Simulation summary

optB86b-vdW predicts that the (11-20) surface of HgBiAs (space group R3m) (10.0 Å film) has an ionization potential of 4.34 eV.

hybrid DFT (HSE06) predicts that a 2D form of trigonal cobalt(II) fluorosulfate (CoS2O6F2) (space group P-3) (thickness of 2 layers) has an ionization potential of 8.21 eV.

TPSS predicts that a 2D form of WMo2S6 has an ionization potential of 5.89 eV.

DFT (PBEsol) predicts that the (001) surface of monoclinic SrGeN2 (space group P21/c) (13.1 Å thick) has an ionization potential of 3.35 eV.

r2SCAN+D3(BJ) predicts that the (11-20) surface of rhombohedral ordered Cd0.2Hg0.6Zn0.2Te (space group R3m) (6.8 Å thick) has an ionization potential of 5.24 eV.

mBEEF gives the (010) surface of monoclinic MgBe2Te3 (space group Cc) (12.6 Å thick) an ionization potential of 5.76 eV.

r2SCAN+D3(BJ) gives a 2D form of monoclinic magnesium wolframate (MgWO4) (space group C2/c) (thickness of 2 layers) an ionization potential of 8.79 eV.

DFT (PBEsol) predicts that a neutral bromine-site vacancy (next to 1 Ca and 2 Pb) in a sheet of Ca2PbBr6 (27-atom simulation cell) (remark: doubtful) has an ionization potential of 4.76 eV.

DFT (r2SCAN) gives the (0001) surface of Sn (space group P63/mmc) (15.1 Å film, hydrogen-capped) an ionization potential of 4.58 eV.

hybrid DFT (HSE06) gives a slab model of the (101) surface of PtTe (thickness ≈ 14 Å, S substituted for the outermost Te) an ionization potential of 5.72 eV.

r2SCAN+D3(BJ)-ATM predicts that the (11-20) surface of KClF2 (space group R-3m) (10.8 Å film) has an ionization potential of 6.67 eV.

DFT (r2SCAN) gives the (11-20) surface of trigonal SrPtPdO6 (space group P312) (5.2 Å thick) an ionization potential of 6.56 eV.

PBEsol+D3(BJ) gives a sheet of CdI2 (space group P-3m1) (4 layers) an ionization potential of 6.34 eV.

DFT (PBEsol) predicts that the (001) surface of cubic strontium polonide (SrPo) (space group Fm-3m) (6.8 Å thick) has an ionization potential of 4.58 eV.

DFT (PBEsol) predicts that the (100) surface of orthorhombic ordered K0.2Na0.8I (space group Immm) (6.9 Å thick) has an ionization potential of 5.33 eV.

DFT (PBEsol) predicts that a (11-20) film of Rb3HCl2 (about 9 Å thick ({110} on the underlying cubic axes), with Cs for the outermost Rb) has an ionization potential of 3.71 eV.

r2SCAN+SOC predicts that the (11-20) surface of hexagonal radium oxide (RaO) (space group P63/mmc) (15.5 Å thick) has an ionization potential of 2.07 eV.

DFT (PBEsol) gives the (010) surface of monoclinic Cu2HgGeSSe3 (space group Cm) (16.1 Å thick) an ionization potential of 5.23 eV.

DFT (r2SCAN) predicts that the (11-20) surface of trigonal SrPb2Te3 (space group P-3m1) (6.9 Å thick) has an ionization potential of 4.33 eV.

DFT (r2SCAN) predicts that the (100) surface of orthorhombic gadolinium(III) fluoride (GdF3) (space group Pnma) (9.8 Å thick) has an ionization potential of 7.71 eV.

hybrid DFT (HSE06) gives the (100) surface of orthorhombic CdVO3 (space group Pnma) (7.1 Å thick) an ionization potential of 5.02 eV.

DFT (r2SCAN) gives the (11-20) surface of anti-CdCl2-type dicesium oxide (6.2 Å thick) an ionization potential of 2.31 eV.

r2SCAN+D3(BJ) gives the (010) surface of monoclinic RbKSe5 (space group Cm) (21.0 Å thick) an ionization potential of 4.53 eV.

DFT (r2SCAN) predicts that the (100) surface of triclinic RbICl (space group P-1) (18.3 Å thick) has an ionization potential of 5.56 eV.

hybrid DFT (HSE06) gives the (010) surface of MgZnS2 (space group Pnma) (3.7 Å film) (remark: doubtful: the cells may differ in a second way, such as a distortion that only some of them made, so their differences needn't come from the stated change) an ionization potential of 7.17 eV.

DFT (r2SCAN) gives the (001) surface of scheelite-type CaMoO4 (space group I41/a) (11.3 Å film) an ionization potential of 7.72 eV.

hybrid DFT (HSE06) gives the (11-20) surface of InGa2B2P5 (space group R3m) (7.3 Å film) an ionization potential of 5.54 eV.

DFT-LDA predicts that a 2D form of yttrium triiodide (YI3) has an ionization potential of 6.80 eV.

hybrid DFT (HSE06) gives the (11-20) surface of rhombohedral ordered Rb0.5Na0.5HgBr3 (space group R-3) (7.1 Å thick) (remark: doubtful: the cells may differ in a second way, such as a distortion that only some of them made, so their differences needn't come from the stated change) an ionization potential of 7.40 eV.

MS0 gives the (100) surface of orthorhombic FrCuO (space group Cmcm) (6.1 Å thick) an ionization potential of 1.97 eV.

DFT (r2SCAN) gives the (10-10) surface of trigonal In5AlAs6 (space group P31m) (6.4 Å thick) an ionization potential of 5.41 eV.

hybrid DFT (HSE06) gives the (11-20) surface of Cs4HgP2 (space group R-3m) (12.2 Å film) an ionization potential of 2.36 eV.